Calculated properties

Calculations on TaNb3As2N2 in Cm with PET-OMAD-S (machine-learned potential) yield a lowest q = 0 optical phonon frequency ν_opt (minus sign if imaginary) of 134.5 cm⁻¹.
With DFT (PBE), we obtain for B20 CoSi in P213 (+1.5% shear strain between [001] and [110]) a lowest q = 0 optical phonon frequency ν_opt (minus sign if imaginary) of 187.7 cm⁻¹.
With CHGNet 0.3.0 (machine-learned potential), we obtain for Li2ZnCdP2 in P-4m2 (+2% uniaxial strain along [100]) a lowest q = 0 optical phonon frequency ν_opt (minus sign if imaginary) of 60.05 cm⁻¹.
With DFT (PBE), we obtain for NbP in I41md (at 7.5 GPa) a lowest q = 0 optical phonon frequency ν_opt (minus sign if imaginary) of 184.3 cm⁻¹.
Calculations on ordered InP0.75Sb0.25 in Amm2 with GFN1-xTB (tight binding) yield a lowest q = 0 optical phonon frequency ν_opt (minus sign if imaginary) of -31.59 cm⁻¹.
With PET-OMat-S (machine-learned potential), we obtain for TiWAs2 in Imm2 (+0.5% biaxial strain in the (010) plane) a lowest q = 0 optical phonon frequency ν_opt (minus sign if imaginary) of 137.5 cm⁻¹.
Calculations on Ga2AlP2N in P3m1 with PET-OMat-S (machine-learned potential) yield a lowest q = 0 optical phonon frequency ν_opt (minus sign if imaginary) of 73.26 cm⁻¹.
Calculations on CdZnAs4 in F222 with r2SCAN meta-GGA yield a lowest q = 0 optical phonon frequency ν_opt (minus sign if imaginary) of 48.91 cm⁻¹.
Calculations on a sheet of NbTe2 with r2SCAN meta-GGA yield a lowest q = 0 optical phonon frequency ν_opt (minus sign if imaginary) of 105.6 cm⁻¹.
With PET-OMat-S+D3(BJ) (machine-learned potential), we obtain for ZnHgI4 in P-4m2 (+2.4% biaxial strain in the (001) plane) a lowest q = 0 optical phonon frequency ν_opt (minus sign if imaginary) of 16.64 cm⁻¹.
Calculations on HfSi2CGe2 in Cm with PET-OMAD-S (machine-learned potential) yield a lowest q = 0 optical phonon frequency ν_opt (minus sign if imaginary) of 52.83 cm⁻¹.
With MACE-MPA-0+D3(BJ) (machine-learned potential), we obtain for La2Ag2Ge3O10 in I4/mmm a lowest q = 0 optical phonon frequency ν_opt (minus sign if imaginary) of 31.85 cm⁻¹.